First-principles data

BaPbZrNbO6 in Pmm2, No. 25 by PBEsol -> volume 14.0 A^3/atom
Zn2SSe in R3m, No. 160, at 3 GPa by Stillinger-Weber (force field) -> volume 20.7 A^3/atom